Within DFT-r2SCAN, MoMgCa2O6(011) (space group No. 2) is found to have a γ_surf of 0.80 J m-2. Os10Ta3Zr2Sc5(01-15) (space group No. 160) was studied in DFT-r2SCAN, where its γ_surf equals 3.03 J m-2. Zr2PdZn11Ba12S28(001) (space group No. 8) was studied in DFT-r2SCAN, where its γ_surf equals 0.49 J m-2. SnO(010) (space group No. 29) was studied in DFT-r2SCAN, where its γ_surf equals 0.07 J m-2. Within DFT-r2SCAN, the (11-1) surface of Li3GdI6 (space group C2/m) is found to have a γ_surf of 0.11 J m-2. BiBa2LiTe(11-20) (space group No. 194) was studied in r2SCAN+rVV10, where its γ_surf equals 0.63 J m-2. Within DFT-r2SCAN, AlMoWTa(211) (space group No. 47) is found to have a γ_surf of 2.76 J m-2. Within DFT-r2SCAN, AgSbTeO6(0001) (space group No. 163) (remark: may be polar) is found to have a γ_surf of 0.66 J m-2.